DFT results

tetragonal Bi4Sr8OF2 [I4/mmm], Sn-for-Bi substitution (SnBi) (14-fold site), 1-in-8 replacement | DD-RSH-CAM (remark: doubtful: a missing or small moment may come from starting with too little spin, or none) | calculated largest energy gap near the Fermi level 0.909 eV | total magnetization of the cell 0.000 μ_B | largest local magnetic moment (spin contribution) 0.000 μ_B